crystal	symmetry	case	functional	remark	result
trigonal I6VZr	P-31m, no. 162	under 8 GPa	LDA	not the ground state; doubtful	mean atomic volume 26.9 A^3/atom
rhombohedral CdSe7Zn6	R3m, no. 160	-	Stillinger-Weber (force field)	-	bulk modulus K 63 GPa
orthorhombic CaGe4Ir4Sr	Cmmm, no. 65	+1.5% (001) biaxial strain	HSE	-	calculated band gap E_g 0.00 eV
tetragonal ordered W2.5Mo0.5Si	P-4m2, no. 115	-	GGA-PBEsol	-	bulk modulus K 292 GPa
trigonal BiBr6KSr	P312, no. 149	-	GGA-PBEsol	without LO-TO splitting	highest-frequency Γ mode without LO–TO splitting 157 cm-1
Sr2ScTaO6	I4/m	-	MACE-MPA-0 (machine-learned potential)	-	mean atomic volume 13.5 A^3/atom
InSiS3	C2/m	-	r2SCAN+D3(BJ)	-	mean high-frequency relative permittivity 6.074; n_avg (long-wavelength limit, mean over directions) 2.465
tetragonal LaPt2TiZn	I-4m2, no. 119	+2.25% (100) biaxial strain	r²SCAN	-	length of lattice vector c 12.25 Å; density 10.68 g cm⁻³; mean nearest-neighbour distance 2.707 Å; shortest La–neighbor distance in the first coordination shell 3.171 Å; maximum distance from La to its first-shell neighbors 3.202 Å; out-of-plane strain normal to (100) -3.645 %
rhombohedral AgCoCu3	R3m, no. 160	-	MACE-MPA-0 (machine-learned potential)	-	elastic stiffness constant C44 39.29 GPa; VRH Poisson's ratio 0.337; longitudinal sound velocity v_l (polycrystalline) 4.607 km/s; transverse sound velocity v_t of the polycrystalline aggregate 2.285 km/s; θ_D^el 323.3 K
HfNbTi2N2	Pm	-	GGA-PBEsol	-	bulk resistivity at room temperature 38.1 μΩ cm
tetragonal La2OY2	P4/mmm, no. 123	-	GGA-PBEsol	-	calculated band gap E_g 0.00 eV
trigonal AlGa3N2Sb2	P3m1, no. 156	-	r²SCAN	-	density of states N(E) averaged over approximately E_F ± 0.2 eV 0.191 states/eV per atom
tetragonal BiNbO6Pb2	P4/mmm, no. 123	-	HSE	doubtful: it includes the strain energy of another functional's geometry	enthalpy of formation -1.36 eV per atom
cubic perovskite BaO3Os	-	-	GGA-PBEsol	-	min. optical phonon freq. at Γ (imag. as negative) 121.0 cm-1
tetragonal As4SiSnZn2	I-42m, no. 121	+0.8% (001) biaxial strain	HISS	-	calculated lowest direct bandgap 1.096 eV; energy relative to the unstrained structure 1.112 meV atom⁻¹; average of the two in-plane principal stresses (tension taken as positive) 0.958 GPa
V4WRu	Cmmm	-2% biaxial strain in the (001) plane	r²SCAN	-	unit-cell parameter a 4.161 Å; unit-cell edge length b 8.861 Å; length of lattice vector c 4.326 Å; density 10.18 g cm⁻³; mean nearest-neighbour distance 2.546 Å; shortest W–neighbor distance in the first coordination shell 2.560 Å